DFT results

## orthorhombic YbUPo4 [Imm2]
hybrid DFT (HSE06) results
calculated band gap: 0.00 eV

## orthorhombic Ti3Nb2Mn3 [Immm]
DFT (r2SCAN) results
calculated band gap: 0.00 eV

## Sr6Ca2MnFe7O24 [Cmm2]
hybrid DFT (HSE06) results
calculated band gap: 0.00 eV

## tetragonal HfTi2Pt4Sb4 [I-42m]
hybrid DFT (HSE06) results
calculated band gap: 1.54 eV